Q: What does r2SCAN+rVV10 give for rhombohedral Sn₃Te₄ (#166)?
A: The phonon mean free path at which the normalized cumulative κL reaches 0.5 (BTE with r2SCAN, T = 300 K) is 18.3 nm and the fractional four-phonon contribution to the inverse lifetime of heat-carrying phonons at 300 K from Boltzmann transport theory at the r2SCAN level is 8.6 %.

Q: What does the study of doping limits (r2SCAN, against HSE06's band edges) give for tetragonal AgGaSe₄Zn₂ (#121)?
A: The VBM-referenced Fermi energy at the hole-doping limit is 0.39 eV and the n-type doping limit below the CBM is 0.43 eV.

Task: estimate the linear response in r2SCAN result for rhombohedral C₂TiV (#166).
Answer: e-ph coupling parameter λ from the r²SCAN meta-GGA 0.57

Q: What does DFT (r2SCAN) give for the (001) surface of Mg2Ge2SbP3 (C2)?
A: The ionization energy is 4.60 eV.

Q: What does r2SCAN+rVV10 give for monoclinic GaLa₂N₃ (#15)?
A: The maximum directional lattice thermal conductivity at 300 K from the Boltzmann transport equation with r2SCAN is 3.35 W/m·K.

Q: What does Boltzmann equation in r2SCAN+rVV10 give for HgGaSbTe (R3m)?
A: The relative coherence contribution to the lattice thermal conductivity at 300 K (BTE, r2SCAN) is 4.17 % and the mean ratio of phonon line width to phonon frequency at 300 K (DFT-BTE, r2SCAN) is 4.49 %.

Q: What does Boltzmann equation in r2SCAN give for orthorhombic As₃KSi₃ (#55)?
A: The relative coherence contribution to the lattice thermal conductivity at 300 K (BTE, r2SCAN) is 4.92 %, the κph anisotropy (most conductive over least conductive direction) at T = 300 K in r2SCAN is 11.05, the lattice thermal conductivity along the least conductive direction at 300 K (r2SCAN) is 0.54 W/m·K, the mean phonon Γ/ω (r2SCAN, 300 K) is 1.6 % and the orientation-averaged phonon thermal conductivity at 300 K from r²SCAN Boltzmann transport calculations is 2.59 W/m·K.

Experiment gives BeAl2O4 (Pnma) a thermal conductivity of 0.23 W/(cm K) (alexandrite, 300 K).
Q: What does Boltzmann equation in r2SCAN give for olivine-type beryllium aluminium oxide?
A: The relative coherence contribution to the lattice thermal conductivity at 300 K (BTE, r2SCAN) is 2.65 %, the lattice thermal conductivity anisotropy ratio κ_max/κ_min at 300 K (BTE, r2SCAN) is 1.70, the 300 K lattice thermal conductivity (LTC) in the lowest-κ direction from r2SCAN Boltzmann transport calculations is 20.23 W/m·K, the mean phonon Γ/ω (r2SCAN, 300 K) is 0.6 % and the orientation-averaged phonon thermal conductivity at 300 K from r²SCAN Boltzmann transport calculations is 28.40 W/m·K.

Q: What does DFT (r2SCAN) give for ScTiSn (I4/mmm)?
A: The ΔHf is -0.57 eV atom⁻¹.

Task: estimate the hybrid DFT (HSE06) result for orthorhombic CaMn₂O₄ (#57).
Answer: calculated bandgap 3.76 eV

Q: What does Boltzmann equation in the hybrid HSE06 give for tetragonal As₄CdMgSi₂ (#82)?
A: The κL,max/κL,min at 300 K (HSE06, BTE) is 1.12, the lowest directional lattice thermal conductivity at 300 K from the Boltzmann transport equation with HSE06 is 9.68 W/m·K, the mean phonon Γ/ω (HSE06, 300 K) is 0.7 % and the average κL at 300 K (HSE06, BTE) is 10.48 W/m·K.

Task: estimate the r2SCAN+rVV10 result for AgCuCdSiTe4 (I-4).
Answer: volume 29.2 Å^3/atom